Simulation summary

When P63/mmc CuS(0001) on Pmc21 InGaN2(010) [wurtzite (10-10)] is calculated with r2SCAN+rVV10 (remark: this method failed a lab check: work of separation), the work of interfacial separation is 1.37 J m⁻².
In the lab, CuSbSe2 (Pnma) shows an optical gap of 1.05 eV. When příbramite (CuSbSe2) in Pnma is calculated with GW (G0W0 from r2SCAN), the computed bandgap is 1.21 eV.
When KMnSbI6 in P312 is calculated with r2SCAN + SOC, the orbital contribution to the Mn magnetic moment with spins oriented along [0 1 0.12] is 0.028 μB and the Mn orbital moment for magnetization along [210] is 0.028 μB.
When holes in BaC2O2N2 in R-3c is calculated with r2SCAN + SOC (remark: The holes are so heavy that they may hop rather than move in bands, which the calculation assumes), the maximum PF/τ at 600 K is 4.7 ×10¹⁰ W/(m K² s) and the maximum PF/τ at 900 K is 4.3 ×10¹⁰ W/(m K² s).